Computed values

According to PBEsol, with independent particles, Cu4Sc3Ge4 in No. 71 (gap: HSE06, wavelength: 365, period: 100, width: 30, height: 150) has a Re(ñ) of the film at 365 nm of 2.60 and a film k at 365 nm of 2.78.
At the PBEsol, with independent particles level, Al9Rh3Nd2 in No. 63 (gap: HSE06, wavelength: 365, period: 100, width: 30, height: 150) shows a Re(ñ) of the film at 365 nm of 2.90 and a film k at 365 nm of 2.96.
At the r2SCAN+U, with independent particles level, wolframite nickel tungstate (gap: own, wavelength: 365, period: 100, width: 30, height: 150) shows a Re(ñ) of the film at 365 nm of 3.02 and a film k at 365 nm of 0.17.
At the PBEsol, with independent particles level, V3GeN in Cmcm (gap: HSE06, wavelength: 365, period: 100, width: 30, height: 150) shows a Re(ñ) of the film at 365 nm of 2.65 and a film k at 365 nm of 2.41.
At the r2SCAN+U, with independent particles level, FeCuNa2O4 in No. 10 (gap: HSE06, wavelength: 365, period: 100, width: 30, height: 150) shows a Re(ñ) of the film at 365 nm of 2.26 and a film k at 365 nm of 1.04.
At the r2SCAN+rVV10, with independent particles level, Ta3MnSe8 in No. 164 (gap: HSE06, wavelength: 365, period: 100, width: 30, height: 150) shows a Re(ñ) of the film at 365 nm of 2.41 and a film k at 365 nm of 0.91.
At the PBEsol, with independent particles level, Ho3Sc2S7 in Cm (gap: HSE06, wavelength: 365, period: 100, width: 30, height: 150) shows a Re(ñ) of the film at 365 nm of 3.49 and a film k at 365 nm of 1.33.
According to PBEsol, with independent particles, GaHo4S3 in No. 221 (gap: HSE06, wavelength: 365, period: 100, width: 30, height: 150) has a Re(ñ) of the film at 365 nm of 2.07 and a film k at 365 nm of 1.49.